Computed values

| formula | symmetry | system | functional | remark | result |
|---|---|---|---|---|---|
| Ca2SnTe3 | Immm, No. 71 | p-type conduction | HSE06 + spin-orbit coupling | - | Seebeck coefficient (1e+18 cm⁻³ doping, 600 K) 668 uV/K; Seebeck coefficient (1e+19 cm⁻³ doping, 600 K) 470 uV/K; Seebeck coefficient (1e+20 cm⁻³ doping, 600 K) 273 uV/K; Seebeck coefficient (1e+21 cm⁻³ doping, 600 K) 69 uV/K |
| CaMgP2Se6 | R3, No. 146 | - | r²SCAN+rVV10 | without LO-TO splitting | highest phonon wavenumber at q = 0 (without LO–TO splitting) 484 cm⁻¹ |
| ilmenite-type MgGeO3 | R-3 | holes | r²SCAN + spin-orbit coupling | - | Seebeck coefficient (1e+18 cm⁻³ doping, 300 K) 776 uV/K; Seebeck coefficient (1e+19 cm⁻³ doping, 300 K) 578 uV/K; Seebeck coefficient (1e+20 cm⁻³ doping, 300 K) 380 uV/K; Seebeck coefficient (1e+21 cm⁻³ doping, 300 K) 193 uV/K |
| Ni3Rb2S4 | Fmmm, No. 69 | - | r2SCAN | - | rms vibrational amplitude of Rb in the a direction at 298 K 0.138 Å; RMS atomic displacement (Rb, b axis, 298 K) 0.146 Å; rms displacement of Rb along c at 298 K 0.159 Å; rms vibrational amplitude of Ni in the a direction at 298 K 0.103 Å; RMS atomic displacement (Ni, b axis, 298 K) 0.103 Å; rms displacement of Ni along c at 298 K 0.128 Å |